Q: What does r²SCAN give for Ti2LiN3 (Immm, No. 71)?
A: The energy above competing phases is -18 meV/atom.

Task: estimate the r2SCAN+D4 result for NO2ClF2 (P-1, No. 2).
Answer: energy above competing phases 32 meV/atom

Task: estimate the r2SCAN+rVV10 result for TaScMg2O6 (R3, No. 146).
Answer: energy above competing phases 14 meV/atom

Task: estimate the r²SCAN result for InSbSe2 (R3m, No. 160).
Answer: energy above competing phases 193 meV/atom

Q: What does r²SCAN give for InCu2Sr (R-3m, No. 166)?
A: The energy above competing phases is 72 meV/atom and the states at Fermi level is 0.49 per eV per atom.

Task: estimate the r2SCAN+D4 result for PtI2 (C2/m).
Answer: energy above competing phases 49 meV/atom

Task: estimate the r²SCAN result for NbAlPbSrO6 (F-43m, No. 216).
Answer: energy above competing phases 21 meV/atom

Task: estimate the r2SCAN+rVV10 result for LiBH4 (Cc).
Answer: energy above competing phases 8 meV/atom

Q: What does r2SCAN+rVV10 give for ScAl2N3 (R3m)?
A: The energy above competing phases is 170 meV/atom.

Q: What does r2SCAN+rVV10 give for Tl2BaBr4 (Pmmn)?
A: The energy above competing phases is 53 meV/atom.

Task: estimate the r2SCAN+rVV10 result for CaCs2SiTe4 (I-42m, No. 121).
Answer: energy above competing phases 56 meV/atom

Task: estimate the r²SCAN result for Cd6Cs2As5 (R-3m, No. 166).
Answer: energy above competing phases 45 meV/atom and states at Fermi level 0.34 per eV per atom

Task: estimate the r2SCAN+D4 result for NbNS (Pmmn, No. 59).
Answer: energy above competing phases 58 meV/atom

Q: What does r2SCAN+rVV10 give for Ba2GeS (Pnma, No. 62)?
A: The energy above competing phases is 66 meV/atom and the states at Fermi level is 0.08 per eV per atom.

Task: estimate the r2SCAN+rVV10 result for RaB2S4 (I4, No. 79).
Answer: energy above competing phases 43 meV/atom

Q: What does r2SCAN+rVV10 give for KCaI3 (R3c)?
A: The energy above competing phases is 39 meV/atom.